DFT results

Compound & Case & Functional & Remark & ²⁷Al isotropic hyperfine coupling constant [MHz] & b(²⁷Al) = (A∥ − A_iso)/2 [MHz] \\
\hline
AlN & carbon–carbon complex (CN–CN), charge -1, spin 1/2, about Cs symmetry, nucleus: Al with 2 N at 1.89 Å and 2 C at 1.94 to 1.97 Å, 1.97 Å from the atom with the most spin & HSE06 & the isotropic part lacks core polarization & -63.6 & 13.9 \\